First-principles data

1. orthorhombic Y2W3O12 (space group Pbcn), Mg on Y's site: r2SCAN with HSE06 band edges (remark: further charges may be stable) unpaired electrons (charge 0) 1, unpaired electrons (charge -1) 0.00
2. rhombohedral Br<sub>3</sub>In (space group R-3), Li<sub>i</sub> defect: r2SCAN+rVV10 with HSE06 band edges (remark: further charges may be stable) unpaired electrons (charge +1) 0.00, unpaired electrons (charge 0) 1
3. defect chalcopyrite Ga<sub>2</sub>S<sub>4</sub>Zn, S<sub>i</sub> defect: r2SCAN with HSE06 band edges unpaired electrons (charge +2) 0.00, unpaired electrons (charge +1) 1, unpaired electrons (charge 0) 0.00, unpaired electrons (charge -2) 0.00
4. tetragonal Ba<sub>4</sub>O<sub>10</sub>Zr<sub>3</sub> (space group I4/mmm), V<sub>Zr</sub> defect, 4e Wyckoff site, (x, y, z) = (0, 0, 0.14): r2SCAN with HSE06 band edges (remark: further charges may be stable) unpaired electrons (charge 0) 0.00, unpaired electrons (charge -2) 0.00, unpaired electrons (charge -3) 1, unpaired electrons (charge -4) 0.00
5. tetragonal KNaO<sub>5</sub>SmTa (space group P4/nmm), Ti<sub>Ta</sub> defect: r2SCAN with HSE06 band edges unpaired electrons (charge +1) 0.00, unpaired electrons (charge 0) 1, unpaired electrons (charge -1) 0.00
6. monoclinic FHfKS<sub>2</sub> (space group P2<sub>1</sub>/m), N<sub>S</sub> defect, 2e Wyckoff site, (x, y, z) = (0.68, 0.25, 0.97): r2SCAN with HSE06 band edges (remark: further charges may be stable) unpaired electrons (charge +3) 0.00, unpaired electrons (charge +1) 0.00, unpaired electrons (charge 0) 1, unpaired electrons (charge -1) 0.00
7. Bi4(P2Se6)3 (space group P-1), N on Se's site, site 2i at 0.3 0.19 0.24: r2SCAN+rVV10 with HSE06 band edges (remark: further charges may be stable) unpaired electrons (charge 0) 1, unpaired electrons (charge -1) 0.00
8. Ag2Ga2Te3Se (space group C2), Se vacancy: r2SCAN+rVV10 with HSE06 band edges unpaired electrons (charge +2) 0.00, unpaired electrons (charge 0) 0.00, unpaired electrons (charge -1) 1, unpaired electrons (charge -2) 0.00